Computed values

Calculations on orthorhombic GaCl (gallium(I) chloride) [No. 63] (+1.6% uniaxial deformation along [001]) with optB88-vdW (remark: doubtful: the pseudopotential, basis or grid may have caused an error; without LO-TO splitting) yield a highest-frequency Γ mode without LO–TO splitting of 307 1/cm.

Calculations on tetragonal titanium niobium silicide (Ti2NbSi2) [No. 127] with PET-OMat-S (machine-learned potential) (remark: without LO-TO splitting) yield a highest-frequency Γ mode without LO–TO splitting of 460 1/cm.

Calculations on trigonal PtSnS2Se2 [No. 164] (+2% isotropic strain within the (0001) plane) with rev-vdW-DF2 (remark: doubtful: it relaxed to a cell whose proportions differ from the given one's by over 8%; without LO-TO splitting) yield a highest-frequency Γ mode without LO–TO splitting of 294 1/cm.

With r2SCAN, we obtain for tetragonal Cd2Rb2F4BrCl [No. 107] (at p = 2 GPa) (remark: without LO-TO splitting) a highest-frequency Γ mode without LO–TO splitting of 419 1/cm.

Calculations on trigonal Mg-Y-Lu-In compound Mg2Y2LuIn [No. 164] (+1.5% biaxial strain parallel to (0001), zero out-of-plane strain) with PET-OMAD-S (machine-learned potential) (remark: without LO-TO splitting) yield a highest-frequency Γ mode without LO–TO splitting of 229 1/cm.

Calculations on tetragonal V-Rh compound VRh [No. 123] with PET-OMat-S (machine-learned potential) (remark: without LO-TO splitting) yield a highest-frequency Γ mode without LO–TO splitting of 231 1/cm.

With PBEsol, we obtain for tetragonal beryllium zinc mercury sulfide (Be2ZnHgS4) [No. 111] (+1% biaxial strain parallel to (001), zero out-of-plane strain) (remark: without LO-TO splitting) a highest-frequency Γ mode without LO–TO splitting of 526 1/cm.

With r2SCAN, we obtain for orthorhombic Mg-Ta-Au compound MgTaAu2 [No. 47] (remark: without LO-TO splitting) a highest-frequency Γ mode without LO–TO splitting of 240 1/cm.

With PBEsol, we obtain for rock-salt zirconium(IV) carbide (-3% isotropic strain within the (110) plane) (remark: without LO-TO splitting) a highest-frequency Γ mode without LO–TO splitting of 535 1/cm. Measurements on unstrained ZrC (Fm-3m) find a zone-centre TO phonon of 13 THz (zone-centre optical mode, TO and LO not distinguished).

Calculations on orthorhombic AlGa2AsSb2 [No. 44] (in the unit cell of Ga2AlPSb2) with r2SCAN (remark: without LO-TO splitting) yield a highest-frequency Γ mode without LO–TO splitting of 344 1/cm.

With r²SCAN+D3(BJ), we obtain for triclinic PdSe2Br2Cl4 [No. 2] (at p = 6 GPa) (remark: doubtful: the cells may differ in a second way, such as a distortion that only some of them made, so their differences needn't come from the stated change; without LO-TO splitting) a highest-frequency Γ mode without LO–TO splitting of 410 1/cm.

With PET-OMAD-S (machine-learned potential), we obtain for trigonal gallium aluminum phosphide (GaAl7P8) [No. 156] (remark: without LO-TO splitting) a highest-frequency Γ mode without LO–TO splitting of 459 1/cm.

Calculations on FeAuF6 [R-3] (on the lattice of RuAuF6) with HSE06 (remark: doubtful; without LO-TO splitting) yield a highest-frequency Γ mode without LO–TO splitting of 493 1/cm.

With HISS, we obtain for tetragonal La-Pt-Au compound La2PtAu [No. 123] (remark: without LO-TO splitting) a highest-frequency Γ mode without LO–TO splitting of 135 1/cm.

Calculations on SnPtS3Se [C2/m] with r2SCAN (remark: without LO-TO splitting) yield a highest-frequency Γ mode without LO–TO splitting of 335 1/cm.

With PBEsol, we obtain for orthorhombic strontium bismuth oxide (Sr2Bi2O7) [No. 74] (-0.8% uniaxial deformation along [001]) (remark: without LO-TO splitting) a highest-frequency Γ mode without LO–TO splitting of 657 1/cm.